Computed values

Compound; Case; Method; Remark; Result
Ru(0001) with a terrace F coverage of 8.9 nm⁻²; etch step *RuO + *F → RuOF(g) (the Ru is an adatom, and takes F from the terrace), 1.01 nm² cell; r2SCAN+rVV10; "not checked against measurements; a structure isn't fully relaxed; the initial surface has a lower form"; ΔE_rxn before desorption of the products -1.32 eV
reaction MoCpN* → Mo(Cp)* + N* on Mo(111); -; rev-vdW-DF2; this method puts whole depositions too far uphill; ΔE_rxn (species adsorbed separately) -0.39 eV